Simulation summary

Formula & Space group & System & Functional & Remark & Result \\
\hline
Cu2O & Pn-3m & Ir on Cu's site, with the pure elements as reservoirs & DFT-HSE06 & a hybrid suits this metal reservoir poorly; not checked against measurements & formation energy with Fermi level in mid gap 2.44 eV; most stable charge with Fermi level in mid gap 0.00 e; formation energy with Fermi level at valence band top (charge +1) 2.00 eV; formation energy with Fermi level at valence band top (charge 0) 2.44 eV; formation energy with Fermi level at valence band top (charge -1) 3.88 eV \\
Al$_{7}$BN$_{8}$ & #8 & Ce-for-Al substitution (Ce$_{\mathrm{Al}}$), ordered alloy, 4-fold N-coordinated 4b site, mean host bond length 1.90 Å, pure-element chemical potentials & rev-vdW-DF2 with HSE06 band edges & not converged with the cell's size; not checked against measurements & formation energy with Fermi level in mid gap 2.52 eV; most stable charge with Fermi level in mid gap 1 e \\
zinc telluride (ZnTe) & - & Mn at an interstitial site (Mn$_{\mathrm{i}}$), Δμ$_{i}$ = 0 for all elements, relative to the elemental phases & r²SCAN+rVV10 with HSE06 band edges & a lower state may be missing; the guest may have taken a host atom's site; not checked against measurements & formation energy with Fermi level in mid gap 1.65 eV; most stable charge with Fermi level in mid gap 1 e \\
ordered In$_{0.125}$Al$_{0.875}$N & #8 & Au at an interstitial site (Au$_{\mathrm{i}}$), ordered structure, atoms exchanged with the bulk elements & DFT-HSE06 & a lower state may be missing; not checked against measurements & formation energy with Fermi level in mid gap 6.21 eV; most stable charge with Fermi level in mid gap 1 e; formation energy with Fermi level at valence band top (charge +1) 3.94 eV; formation energy with Fermi level at valence band top (charge -1) 12.13 eV \\
HfZrO4 & P21 & Be on Zr's site, an ordered alloy, with the pure elements as reservoirs & rev-vdW-DF2 with HSE06 band edges & not checked against measurements & formation energy with Fermi level in mid gap 5.08 eV; most stable charge with Fermi level in mid gap -2 e \\
ordered In$_{0.25}$Al$_{0.75}$As & #215 & Ca-for-In substitution (Ca$_{\mathrm{In}}$), ordered structure, atoms exchanged with the bulk elements & r²SCAN with HSE06 band edges & not checked against measurements & formation energy with Fermi level in mid gap -0.19 eV; most stable charge with Fermi level in mid gap -1 e \\
indium antimonide (InSb) & - & Ag at an interstitial site (Ag$_{\mathrm{i}}$), Δμ$_{i}$ = 0 for all elements, relative to the elemental phases & r²SCAN+rVV10 with HSE06 band edges & an unsure finite-size correction; a lower state may be missing; not checked against measurements & formation energy with Fermi level in mid gap 0.76 eV; most stable charge with Fermi level in mid gap 1 e \\
gallium phosphide (GaP) & - & I-for-P substitution (I$_{\mathrm{P}}$), Δμ$_{i}$ = 0 for all elements, relative to the elemental phases & r²SCAN with HSE06 band edges & not converged with the cell's size; not checked against measurements & formation energy with Fermi level in mid gap 2.60 eV; most stable charge with Fermi level in mid gap 2 e \\
anosovite-type Ta$_{3}$N$_{5}$ & - & Au-for-Ta substitution (Au$_{\mathrm{Ta}}$), 8f Wyckoff site, 6 N neighbours at a mean 2.09 Å, elemental reservoirs & rev-vdW-DF2 with HSE06 band edges & not checked against measurements & formation energy with Fermi level in mid gap 8.86 eV; most stable charge with Fermi level in mid gap 0.00 e \\
ordered GeSe$_{0.25}$S$_{0.75}$ & #2 & Si at an interstitial site (Si$_{\mathrm{i}}$), ordered structure, atoms exchanged with the bulk elements & r²SCAN+rVV10 with HSE06 band edges & a lower state may be missing; not checked against measurements & formation energy with Fermi level in mid gap 2.05 eV; most stable charge with Fermi level in mid gap -2 e \\
cubic La$_{2}$O$_{3}$ & #206 & P at an interstitial site (P$_{\mathrm{i}}$), Δμ$_{i}$ = 0 for all elements, relative to the elemental phases & rev-vdW-DF2 with HSE06 band edges & a lower state may be missing; not checked against measurements & formation energy with Fermi level in mid gap 0.99 eV; most stable charge with Fermi level in mid gap 3 e \\
ordered Mg$_{0.75}$Cd$_{0.25}$Te & #215 & Rh-for-Cd substitution (Rh$_{\mathrm{Cd}}$), ordered structure, atoms exchanged with the bulk elements & r²SCAN+rVV10 with HSE06 band edges & not checked against measurements & formation energy with Fermi level in mid gap 2.33 eV; most stable charge with Fermi level in mid gap 0.00 e \\
orthorhombic Sb$_{2}$Se$_{3}$ & #62 & Cd-for-Sb substitution (Cd$_{\mathrm{Sb}}$), at the 4c position, 6 × Se at ⟨d⟩ = 2.95 Å, Δμ = 0 for every species exchanged, relative to its elemental phase & DFT-HSE06 & not checked against measurements & formation energy with Fermi level in mid gap -0.42 eV; most stable charge with Fermi level in mid gap -1 e; formation energy with Fermi level at valence band top (charge +1) -0.43 eV; formation energy with Fermi level at valence band top (charge -1) 0.30 eV \\
rhombohedral BaTiO$_{3}$ & - & Ta-for-Ba substitution (Ta$_{\mathrm{Ba}}$), Δμ$_{i}$ = 0 for all elements, relative to the elemental phases & rev-vdW-DF2 with HSE06 band edges & not checked against measurements & formation energy with Fermi level in mid gap 1.27 eV; most stable charge with Fermi level in mid gap 3 e \\
ferroelectric LiNbO$_{3}$ & - & Sr-for-Li substitution (Sr$_{\mathrm{Li}}$), Δμ$_{i}$ = 0 for all elements, relative to the elemental phases & r²SCAN with HSE06 band edges & not checked against measurements & formation energy with Fermi level in mid gap -1.67 eV; most stable charge with Fermi level in mid gap 1 e \\
zinc blende ZnS & - & Ca-for-Zn substitution (Ca$_{\mathrm{Zn}}$), Δμ$_{i}$ = 0 for all elements, relative to the elemental phases & r²SCAN with HSE06 band edges & not checked against measurements & formation energy with Fermi level in mid gap -1.57 eV; most stable charge with Fermi level in mid gap 0.00 e \\
wurtzite CdS & - & Ir-for-Cd substitution (Ir$_{\mathrm{Cd}}$), Δμ$_{i}$ = 0 for all elements, relative to the elemental phases & r²SCAN+rVV10 with HSE06 band edges & not checked against measurements & formation energy with Fermi level in mid gap 3.53 eV; most stable charge with Fermi level in mid gap 0.00 e \\
luzonite-type Ga$_{0.75}$Al$_{0.25}$As & - & Te-for-As substitution (Te$_{\mathrm{As}}$), ordered structure, atoms exchanged with the bulk elements & DFT-HSE06 & not checked against measurements & formation energy with Fermi level in mid gap 0.43 eV; most stable charge with Fermi level in mid gap 1 e; formation energy with Fermi level at valence band top (charge +1) -0.40 eV \\
ferroelectric LiTaO3 & R3c & Fe on Li's site, with the pure elements as reservoirs & rev-vdW-DF2 with HSE06 band edges & not checked against measurements & formation energy with Fermi level in mid gap 1.93 eV; most stable charge with Fermi level in mid gap 2 e \\
Al2SbAs & P-4m2 & B on As's site, an ordered alloy, with the pure elements as reservoirs & rev-vdW-DF2 with HSE06 band edges & not checked against measurements & formation energy with Fermi level in mid gap 2.76 eV; most stable charge with Fermi level in mid gap -2 e \\
MgZn7Se8 & F-43m & Bi on Se's site, an ordered alloy, on the 16e site with 4 Zn neighbours at a mean 2.47 Å, with the pure elements as reservoirs & rev-vdW-DF2 with HSE06 band edges & not checked against measurements & formation energy with Fermi level in mid gap 3.10 eV; most stable charge with Fermi level in mid gap 0.00 e \\
lead zirconium oxide (PbZrO$_{3}$) & #55 & Na at an interstitial site (Na$_{\mathrm{i}}$), Δμ$_{i}$ = 0 for all elements, relative to the elemental phases & DFT-HSE06 & a lower state may be missing; not checked against measurements & formation energy with Fermi level in mid gap 0.18 eV; most stable charge with Fermi level in mid gap 1 e; formation energy with Fermi level at valence band top (charge +1) -1.78 eV \\
stibnite (Sb$_{2}$S$_{3}$) & - & Zn-for-Sb substitution (Zn$_{\mathrm{Sb}}$), at the 4c position, 6 × S at ⟨d⟩ = 2.84 Å, Δμ = 0 for every species exchanged, relative to its elemental phase & rev-vdW-DF2 with HSE06 band edges & not checked against measurements & formation energy with Fermi level in mid gap -0.22 eV; most stable charge with Fermi level in mid gap -1 e \\
yttrium aluminum nitride (YAl$_{3}$N$_{4}$) & #8 & Pd-for-Al substitution (Pd$_{\mathrm{Al}}$), chemically ordered alloy, 2a site, 4 N neighbors, mean bond length 1.95 Å, elemental reservoirs & DFT-HSE06 & a hybrid suits this metal reservoir poorly; not checked against measurements & formation energy with Fermi level in mid gap 5.75 eV; most stable charge with Fermi level in mid gap -1 e; formation energy with Fermi level at valence band top (charge +3) 3.49 eV; formation energy with Fermi level at valence band top (charge +2) 4.07 eV; formation energy with Fermi level at valence band top (charge 0) 5.90 eV; formation energy with Fermi level at valence band top (charge -1) 7.61 eV \\
ordered AlSb$_{0.125}$As$_{0.875}$ & #216 & Ge-for-As substitution (Ge$_{\mathrm{As}}$), ordered alloy, Wyckoff 24g, coordinated by 4 Al at an average 2.47 Å, chemical potentials set to the elemental phases (all Δμ = 0) & DFT-HSE06 & not checked against measurements & formation energy with Fermi level in mid gap 1.74 eV; most stable charge with Fermi level in mid gap -1 e; formation energy with Fermi level at valence band top (charge 0) 2.14 eV; formation energy with Fermi level at valence band top (charge -1) 2.57 eV \\
galena (PbS) & - & Au at an interstitial site (Au$_{\mathrm{i}}$), Δμ$_{i}$ = 0 for all elements, relative to the elemental phases & DFT-HSE06 & a lower state may be missing; not checked against measurements & formation energy with Fermi level in mid gap 1.55 eV; most stable charge with Fermi level in mid gap 1 e; formation energy with Fermi level at valence band top (charge +1) 1.15 eV \\
ordered In$_{0.5}$Al$_{0.5}$P & #115 & Ti at an interstitial site (Ti$_{\mathrm{i}}$), Δμ$_{i}$ = 0 for all elements, relative to the elemental phases & DFT-HSE06 & a lower state may be missing; a hybrid suits this metal reservoir poorly; not checked against measurements & formation energy with Fermi level in mid gap 1.29 eV; most stable charge with Fermi level in mid gap 1 e; formation energy with Fermi level at valence band top (charge +3) -1.32 eV; formation energy with Fermi level at valence band top (charge +2) -0.73 eV; formation energy with Fermi level at valence band top (charge +1) 0.16 eV; formation energy with Fermi level at valence band top (charge 0) 2.38 eV \\
tausonite (SrTiO$_{3}$) & - & Co-for-Sr substitution (Co$_{\mathrm{Sr}}$), Δμ$_{i}$ = 0 for all elements, relative to the elemental phases & DFT-HSE06 & a hybrid suits this metal reservoir poorly; not checked against measurements & formation energy with Fermi level in mid gap 4.75 eV; most stable charge with Fermi level in mid gap 0.00 e; formation energy with Fermi level at valence band top (charge +2) 3.37 eV; formation energy with Fermi level at valence band top (charge 0) 4.75 eV \\
Aurivillius-phase SrBi$_{2}$Ta$_{2}$O$_{9}$ & #36 & B-for-Ta substitution (B$_{\mathrm{Ta}}$), Δμ$_{i}$ = 0 for all elements, relative to the elemental phases & DFT-HSE06 & a hybrid suits this metal reservoir poorly; not checked against measurements & formation energy with Fermi level in mid gap 5.78 eV; most stable charge with Fermi level in mid gap -2 e; formation energy with Fermi level at valence band top (charge -2) 9.54 eV \\
ordered Mg$_{0.5}$Zn$_{0.5}$O & #26 & P-for-O substitution (P$_{\mathrm{O}}$), ordered alloy, 2a site coordinated by 2 Mg and 2 Zn at an average distance of 1.98 Å, chemical potentials set to those of the pure elements & rev-vdW-DF2 with HSE06 band edges & not checked against measurements & formation energy with Fermi level in mid gap 6.21 eV; most stable charge with Fermi level in mid gap 1 e \\
ordered Ga$_{0.25}$Al$_{0.75}$P & #215 & Sb-for-Al substitution (Sb$_{\mathrm{Al}}$), ordered structure, atoms exchanged with the bulk elements & r²SCAN with HSE06 band edges & not checked against measurements & formation energy with Fermi level in mid gap 3.08 eV; most stable charge with Fermi level in mid gap 2 e \\
ordered In$_{0.25}$Al$_{0.75}$P & #215 & Nb-for-Al substitution (Nb$_{\mathrm{Al}}$), ordered structure, atoms exchanged with the bulk elements & DFT-HSE06 & a hybrid suits this metal reservoir poorly; not checked against measurements & formation energy with Fermi level in mid gap 1.91 eV; most stable charge with Fermi level in mid gap 0.00 e; formation energy with Fermi level at valence band top (charge +2) 0.63 eV; formation energy with Fermi level at valence band top (charge +1) 0.88 eV; formation energy with Fermi level at valence band top (charge 0) 1.91 eV; formation energy with Fermi level at valence band top (charge -1) 4.22 eV \\